DFT results

| Crystal | Symmetry | System | Method | Remark | net spin moment [μB/atom] | measured |
|---|---|---|---|---|---|---|
| Cu5Co2Al | C2/m | - | r2SCAN | - | 0.41 | - |
| Mn3GeSn2 | P6/mmm | moments aligned ferromagnetically | LDA | - | 1.06 | - |
| URbO3 | Pm-3m | - | HSE06 | - | 0.20 | - |
| U2N2Te | I4/mmm | shear strain of +3.6% between the [100] and [001] directions | LDA | - | 0.79 | - |
| CuZnGa2In2O8 | Pm | uniaxial [010] strain of -2% | r2SCAN | - | 0.07 | - |
| VTi3S4Te4 | P3m1 | - | r2SCAN+rVV10 | - | 0.10 | - |
| Zr4CoN5 | I4/m | AFM, alternating (101) planes | PBEsol | - | 0.00 | - |
| C4H12Cl2CuN20 | P4nc | - | r2SCAN+D3(BJ) | - | 0.03 | - |
| InTiSc2O6 | R3 | under 4 GPa | r2SCAN | - | 0.10 | - |
| Fe6PtMn | P-6m2 | - | PBEsol+SOC | - | 2.48 | - |
| CuGdMg2 | I4/mmm | constrained to the Mg2GdAg lattice | HSE12s | - | 0.00 | - |
| UNI | P4/nmm | - | HSE06+D3(BJ) | - | 0.67 | - |
| H8Fe3P2O12 | P2_1/c | - | r2SCAN | - | 0.48 | - |
| SnInCo2Ir2Hf2 | P-4m2 | - | PBEsol | - | 0.37 | - |
| MnTe2 | R-3m | - | HSE06 | - | 1.06 | - |
| Al8Cr | I4/mmm | - | TASK | - | 0.37 | - |
| B20 CrGe | - | moments at tetrahedral angles | optB86b-vdW | - | 0.00 | - |
| TlMoO4 | Cmmm | - | WC | - | 0.15 | - |
| Pt6HfCr | P4/mmm | - | r2SCAN | - | 0.43 | - |
| Cu2Pt2Co3 | C2/m | - | HSE03 | - | 0.97 | - |
| RePbF6 | R-3 | - | r2SCAN | - | 0.38 | - |
| IrSr2O4 | P2/m | - | r2SCAN | - | 0.14 | IrSr2O4 (I41/acd): saturation moment per atom = 0.02 μB (weak ferromagnetic net moment from canted spins) |
| Mn6GaGe | P-6m2 | - | LDA | - | 1.79 | - |
| MoZnCl6 | R-3 | - | HSE06 | - | 0.25 | - |
| MnMgRb2F6 | P4/mmm | +0.5% biaxial strain parallel to (001) | r2SCAN | not the ground state | 0.50 | - |
| USiS | P4/nmm | +2.4% biaxial strain in the (001) plane, other dimensions held | HISS | - | 0.66 | - |
| RuMn2C6As6 | P-31m | - | PBEsol | not the ground state | 0.00 | - |
| Pt3CoFe4 | P4/mmm | constrained to the Fe4CoNi3 lattice | r2SCAN | - | 1.72 | - |
| Co2Ni2Ru3 | R-3m | constrained to the Ru3Rh2Co2 lattice | PBEsol | - | 0.66 | - |
| Fe2Sr3O4I2 | I4/mmm | - | r2SCAN+rVV10 | - | 0.70 | - |
| Ni2NpGe2 | P4/mmm | +1.5% strain along the [001] axis, no transverse cell relaxation | r2SCAN | - | 0.01 | - |
| VHf2S4Te2 | Cm | - | LDA | - | 0.13 | - |